YNi₂Ga₃ (No. 63) was studied in r²SCAN, where its resistivity times mean free path along worst axis equals 20.8 ×10⁻¹⁶ Ω m². Within r²SCAN, SrPdAlSi₂ (No. 119) is found to have a resistivity times mean free path along worst axis of 25.6 ×10⁻¹⁶ Ω m². V₂Ru₃Ga (No. 123) was studied in r²SCAN, where its resistivity times mean free path along worst axis equals 79.8 ×10⁻¹⁶ Ω m² and its spin polarisation of current equals 15 %. Within r²SCAN, dimolybdenum carbide (Mo₂C) (No. 166) is found to have a resistivity times mean free path along worst axis of 11.0 ×10⁻¹⁶ Ω m². Within r²SCAN, CeCr₂B₆ (No. 71) is found to have a resistivity times mean free path along worst axis of 23.2 ×10⁻¹⁶ Ω m². Sr₃SbO₆ (No. 148) was studied in r²SCAN, where its resistivity times mean free path along worst axis equals 63.4 ×10⁻¹⁶ Ω m² and its spin polarisation of current equals -100 %. Within r2SCAN+rVV10, Y₂MnCo (No. 160) is found to have a resistivity times mean free path along worst axis of 72.3 ×10⁻¹⁶ Ω m². Within r²SCAN, Ca2Ag3Ga4Sn (P-4m2) is found to have a resistivity times mean free path along worst axis of 21.2 ×10⁻¹⁶ Ω m². Within r²SCAN, MnRh₄Al₅ (No. 123) is found to have a resistivity times mean free path along worst axis of 24.8 ×10⁻¹⁶ Ω m² and a spin polarisation of current of 17 %. PdSi2P3 (Imm2) was studied in r²SCAN, where its resistivity times mean free path along worst axis equals 530 ×10⁻¹⁶ Ω m². Within r²SCAN, LuZnSn₂ (No. 129) is found to have a resistivity times mean free path along worst axis of 20.1 ×10⁻¹⁶ Ω m². Zr₂ZnAl₂ (No. 12) was studied in r²SCAN, where its resistivity times mean free path along worst axis equals 32.9 ×10⁻¹⁶ Ω m². MnFeAl₄ (No. 123) was studied in r²SCAN, where its resistivity times mean free path along worst axis equals 580 ×10⁻¹⁶ Ω m². Y₂Ir₄Ge₃Si (No. 115) was studied in r²SCAN, where its resistivity times mean free path along worst axis equals 44.8 ×10⁻¹⁶ Ω m². Sr₂Cu₃Si₅ (No. 72) was studied in r²SCAN, where its resistivity times mean free path along worst axis equals 44.2 ×10⁻¹⁶ Ω m². Within r²SCAN, YMg₃Zn₄ (No. 123) is found to have a resistivity times mean free path along worst axis of 15.7 ×10⁻¹⁶ Ω m². Ca₈Pt₂Ag (No. 8) was studied in r²SCAN, where its resistivity times mean free path along worst axis equals 28.5 ×10⁻¹⁶ Ω m². Within r²SCAN, Ba₂GaSn₄ (No. 11) is found to have a resistivity times mean free path along worst axis of 115 ×10⁻¹⁶ Ω m². SrAu₃In₆ (No. 11) was studied in r²SCAN, where its resistivity times mean free path along worst axis equals 30.5 ×10⁻¹⁶ Ω m². Hf4PtGa3 (Pmm2) was studied in r²SCAN, where its resistivity times mean free path along worst axis equals 47.2 ×10⁻¹⁶ Ω m². Sc2ZrNiAu2Al3 (Amm2) was studied in r²SCAN, where its resistivity times mean free path along worst axis equals 34.1 ×10⁻¹⁶ Ω m². Fe₂Ni₆Pt (No. 12) was studied in r²SCAN, where its resistivity times mean free path along worst axis equals 11.4 ×10⁻¹⁶ Ω m² and its spin polarisation of current equals 76 %. LaNiZn2Al (Imm2) was studied in r²SCAN, where its resistivity times mean free path along worst axis equals 16.7 ×10⁻¹⁶ Ω m². MgNb₂Ru₅B₂ (No. 127) was studied in r²SCAN, where its resistivity times mean free path along worst axis equals 24.4 ×10⁻¹⁶ Ω m². Within r²SCAN, Cu2NiS3 (Imm2) is found to have a resistivity times mean free path along worst axis of 20.5 ×10⁻¹⁶ Ω m². Within r²SCAN, NbPd₈Cu₂ (No. 12) is found to have a resistivity times mean free path along worst axis of 23.6 ×10⁻¹⁶ Ω m². Within r²SCAN, Ni₆PdAl (No. 123) is found to have a resistivity times mean free path along worst axis of 10.6 ×10⁻¹⁶ Ω m² and a spin polarisation of current of 52 %. ScIrZn (No. 63) was studied in r²SCAN, where its resistivity times mean free path along worst axis equals 21.5 ×10⁻¹⁶ Ω m². LaAgAl (No. 44) was studied in r²SCAN, where its resistivity times mean free path along worst axis equals 33.8 ×10⁻¹⁶ Ω m². Within r2SCAN+rVV10, La₄YSb₅ (No. 87) is found to have a resistivity times mean free path along worst axis of 167 ×10⁻¹⁶ Ω m². La2Au2Zn (C2/m) was studied in r²SCAN, where its resistivity times mean free path along worst axis equals 23.3 ×10⁻¹⁶ Ω m². Within r²SCAN, Ag₂SnSb (No. 12) is found to have a resistivity times mean free path along worst axis of 22.8 ×10⁻¹⁶ Ω m².